DFT results

Crystal & Symmetry & Functional & Result \\
\hline
BaBe2Ge2O7 & Pmn21 & r2SCAN+SOC & spin-splitting energy ΔE (VB) 6 meV; energy separation of the spin-split conduction bands 0.00 meV \\
C$_{16}$H$_{13}$NO$_{2}$S & Cc, no. 9 & r2SCAN+SOC & spin-splitting energy ΔE (VB) 0.00 meV; energy separation of the spin-split conduction bands 0.00 meV \\
LaSbO$_{4}$ & I4$_{1}$/a, no. 88 & r2SCAN+SOC & spin-splitting energy ΔE (VB) 0.00 meV; k-linear spin-splitting coefficient of the valence band 0.00 eV Å; energy separation of the spin-split conduction bands 0.00 meV; spin-splitting parameter α of the conduction band 0.00 eV Å \\
Ga$_{2}$S$_{3}$ & C2/m, no. 12 & r2SCAN+SOC & spin-splitting energy ΔE (VB) 0.00 meV; k-linear spin-splitting coefficient of the valence band 0.00 eV Å; energy separation of the spin-split conduction bands 0.00 meV; spin-splitting parameter α of the conduction band 0.00 eV Å \\
Te2I2Br2 & P1 & r2SCAN+SOC & spin-splitting energy ΔE (VB) 220 meV; energy separation of the spin-split conduction bands 23 meV; spin-splitting parameter α of the conduction band 0.54 eV Å \\
Hf$_{2}$(PO$_{4}$)$_{2}$(SeO$_{4}$) & Cc, no. 9 & r2SCAN+SOC & spin-splitting energy ΔE (VB) 0.00 meV; energy separation of the spin-split conduction bands 0.00 meV; spin-splitting parameter α of the conduction band 0.06 eV Å \\
Ba$_{3}$SiAs$_{4}$ & Pnma, no. 62 & r2SCAN+SOC & spin-splitting energy ΔE (VB) 0.00 meV; k-linear spin-splitting coefficient of the valence band 0.00 eV Å; energy separation of the spin-split conduction bands 0.00 meV; spin-splitting parameter α of the conduction band 0.00 eV Å \\
Ca$_{2}$LaAgTe$_{4}$ & P2/m, no. 10 & r2SCAN+SOC & spin-splitting energy ΔE (VB) 0.00 meV; k-linear spin-splitting coefficient of the valence band 0.00 eV Å; energy separation of the spin-split conduction bands 0.00 meV; spin-splitting parameter α of the conduction band 0.00 eV Å \\